Computed values

The reaction HfCl4 → HfCl3* + Cl* at a full inhibitor layer of 1-hexyne (bound by BuCCH → C6H9* + ½ H2; 5.4 per nm²) on W (110), bare (at a gas pressure of 10 Pa, in a 1.48 nm² simulation cell) was studied in transition-state theory on r²SCAN+rVV10 (remark: not checked against measurements; from a constrained structure, not a true saddle; other bonds change too; the inhibitors move aside, over an unknown barrier; the product can fall back, so it assumes a further step that takes 1 s; the top may be a constrained point on the way into the layer; with estimated vibrations), where its log10 of the site-normalized net reaction rate in s⁻¹ at 150 °C, with competing channels neglected equals -27.5, its log10 of the site-normalized net reaction rate in s⁻¹ at 250 °C, with competing channels neglected equals -25.0 and its log10 of the site-normalized net reaction rate in s⁻¹ at 350 °C, with competing channels neglected equals -23.2.
interstitial O in amorphous In-Ga oxide (In:Ga = 1:5) (at a site where it rests at charge 0 as a peroxide ion, with O bonded to Ga at 1.93 Å, Ga at 2.01 Å, and O bonded to Ga at 1.94 Å, Ga at 2.18 Å) was studied in r²SCAN (remark: a learned potential made the glass; not checked against measurements, and a related check on crystals missed; the RPA puts such levels lower in energy; one site in one model), where its E_CBM - E(0/2-) equals 1.25 eV.
Within B3LYP-D4/C-PCM, the second transition state in the aqueous cleavage of the Si-Si bond of Si(OH)3-SiH3 (a cluster model of silicon) by HF (3 further explicit waters, etchant at 1 mol/L, associative path; at this point: Si-Si breaks and 3 H transfers) is found to have a Si–Si distance to the leaving group of 3.446 Å and an unsigned wavenumber of the imaginary mode of 82 cm-1.
Within r²SCAN molecular dynamics, the recoil ejection of SiCl from the surface of hydrogen-terminated silicon (111) surface (one H per topmost atom) after replacing 7.8 hydrogen atoms per square nanometer with chlorine (individual trajectory after a 8.435 eV surface-normal kick toward the vacuum on SiCl as a whole, linked to the slab by 3 Si–Si bonds, its Si located 2.06 Å below the uppermost atom, 1.15 nm² cell at 0 K) is found to have a net spin moment inside the atomic spheres of the SiCl at 10.16 fs of 0.00 μB, a net spin moment inside the atomic spheres of the SiCl at 21.43 fs of 0.00 μB, a net spin moment inside the atomic spheres of the SiCl at 36.61 fs of 0.00 μB, a net spin moment inside the atomic spheres of the SiCl at 53.55 fs of 0.15 μB, a net spin moment inside the atomic spheres of the SiCl at 78.44 fs of 0.10 μB and a net spin moment inside the atomic spheres of the SiCl at 106.33 fs of 0.12 μB.
The etch step (*O)2(*S)SiF + H2O(g) → (*O)(*S)SiF(OH) + *OH (H2O breaking the Si-O back bond; S in place of one of the site's O neighbours) on α-cristobalite SiO2(101) with 4.9 single silanols per nm² (1.63 nm² cell) was studied in ωB97M-V//r²SCAN+rVV10 with a CCSD(T) cluster correction (remark: r2SCAN+rVV10 missed its lab check on barriers), where its ΔE‡ relative to the adsorbed state equals 2.03 eV, its apparent activation barrier relative to the separated reactants equals 1.42 eV and its backward reaction barrier equals 1.00 eV.
Within a mean-field microkinetic model on optB88-vdW//rev-vdW-DF2 (worse than guessing on published processes), three-step thermal ALD of NiSi with Ni(CO)₄, SiH₄ and H₂ pulses, in that order, on NiSi(111) with mixed Ni–Si termination (doses: 10 Pa for 2 s then 100 Pa for 10 s then 100 Pa for 10 s, with 5 s purges) (remark: this model missed its lab check; growth from the precursor alone may be false; the model has no sink for the precursor's carbon, so any that stays limits growth; self-limited growth) is found to have a net per-cycle Ni growth at 200 °C of 6.5 atoms/nm² and a net per-cycle Si growth at 200 °C of 7.0 atoms/nm².
Within r²SCAN on r²SCAN+rVV10 geometries, a vacuum-separated HfO₂ (110) slab containing 8 cation planes and constructed from the non-centrosymmetric orthorhombic structure (space group Pca2_1) (c as the polar axis, 1 O removed from each side per 36 Å² cell, 2 F added for every O removed) (remark: not checked against measurements) is found to have a γ_surf (mean of both faces, relative to the crystal and free HF and H2O at 0 K) of 0.4 J/m^2, an energy measured from bulk monoclinic (P21/c) and reservoirs of free HF and H₂O at 0 K of 171.8 meV per cation, a ΔE_bulk of the parent phase relative to the m-phase (P21/c) of 61.7 meV per cation, an energy of the exchange reaction between the bare film and HF, evolving H₂O, per O replaced by 2 F (negative if exothermic) of -3.269 eV and an abs(E_vac(top face) − E_vac(bottom face)) of 0.00 eV.
An O atom (bonded to 4 In; 3.02 Å from the defect) at an O vacancy holding one H (charge -1; as H on metal; the missing O was bonded to 1 In and 3 Zn; nearest metals In at 1.9 Å, Zn at 1.9 Å, Zn at 2.3 Å, Zn at 2.4 Å and Zn at 3.6 Å) in amorphous InZnO_x (In/Zn = 1/2) was studied in r²SCAN (remark: such values missed their lab check; a learned potential made the glass; it may ionize in a larger cell; metals trap two of the electrons, and in HSE06 such forms are almost never as stable as charge +1), where its ¹⁷O NMR quadrupolar coupling parameter C_Q equals 1.84 MHz and its EFG tensor asymmetry equals 0.59.
Within r²SCAN, the C–H complex (C_O–Hᵢ) in monoclinic ZrHfO₄ (Pc, No. 7) (ferroelectric orthorhombic phase with alternating (001) planes of Hf and Zr, q = -1, at the O site neighboring 2 Hf at 2.12–2.24 Å and 2 Zr at 2.15–2.26 Å) is found to have an avg. Bader charge (2 O sites, 3.0 Å from defect center) of -1.33 e, a net Bader charge of one oxygen atom located 3.1 Å from the centre of the defect of -1.34 e, a net Bader charge of one oxygen atom located 3.2 Å from the centre of the defect of -1.35 e, a net Bader charge of one zirconium atom located 3.5 Å from the centre of the defect of 2.65 e, a net Bader charge of one oxygen atom located 3.6 Å from the centre of the defect of -1.33 e and a net Bader charge of one oxygen atom located 4.8 Å from the centre of the defect of -1.33 e.
Within rev-vdW-DF2, MoOCl₄(a) → MoOCl₃(a) + Cl(a) on Si-terminated t-MoSi₂(112) predosed to a coverage of 12.1 O atoms/nm² (A = 1.24 nm²) (remark: this method missed its lab check on clean surfaces' barriers; the layer has a lower arrangement that the search missed; the surface itself rearranges; may include a further rebuilding of the surface; it binds differently on the clean surface; the top lies below the separated reactants or products) is found to have a ΔE_a,app (covered − clean), with gas-phase reference states of 1.10 eV.
Within ωB97X-D3(BJ), gaseous HfCpBr3⁻ (doublet, anion of: tribromo(cyclopentadienyl)hafnium) is found to have a minimum center–ligand bond length r(Hf–C) of 2.339 Å, a largest Hf–C separation between centre and ligand of 2.521 Å, a minimum center–ligand bond length r(Hf–Br) of 2.576 Å, a largest Hf–Br separation between centre and ligand of 2.612 Å, a smallest bromine–hafnium–bromine angle of 95 deg and a θ_max(Br–Hf–Br) of 104 deg.
Within DD-RSH-CAM + a hydrogenic model with r²SCAN's band mass, Si substituting for Al (Si_Al) in cubic AlIn₃As₄ (P-43m, No. 215) (alloy with ordered site occupancies) (remark: spin-orbit coupling matters here, and is left out; this method missed its lab check) is found to have an E(+/0) - E_VBM of 1.15 eV and a donor ionization energy (+/0) of 0.00 eV.
Within ωB97X-D3(BJ), gaseous Hf(MeCp)(NMe2)2 (name: bis(dimethylamido)(methylcyclopentadienyl)hafnium) is found to have a Hirshfeld spin population per dimethylamido ligand (lowest value) of 0.02 and a highest Hirshfeld spin population of any NMe2 group of 0.03.
Within HISS, a threefold-coordinated As with a dangling bond (bonded to three Ga) near the HfO₂/GaAs(110) interface (1.3 Å into the GaAs from interface 1, the upper (110) face of GaAs against HfO2, total charge 0, reaction: As• + H2 → As-H + H) (remark: one path at one site in one model; the released atom ends up bonded, not free; an end point may not be fully relaxed; not checked against measurements) is found to have an energy of the transition state relative to the neutral passivated site alone and a free H atom of -0.48 eV and an energy of the final state relative to the neutral passivated site alone and a free H atom of -0.63 eV.
an anatase cell of 8 TiO₂ units in which yttrium replaces 4 of the titanium atoms and 2 oxygen atoms are missing (space group C2/c, lowest-energy configuration sampled, fully relaxed at zero pressure, a ≤ b in the parent anatase frame) was studied in DFT-LDA (remark: the same calculation in PBEsol on the r2SCAN+rVV10 structure missed its lab check; the anatase cell is probably only metastable; the anatase cell is partly reconstructed), where its high-frequency dielectric constant along a equals 4.24, its ε^∞_bb equals 4.27 and its high-frequency relative permittivity parallel to the c axis equals 4.38.
the 180° domain wall on the (11-20) plane in wurtzite GaN (armchair polarity-inversion boundary at -4% biaxial strain across the c axis) was studied in r²SCAN+rVV10 (remark: this method missed its lab check), where its normal expansion at the domain wall, δ_⊥ equals 5 pm.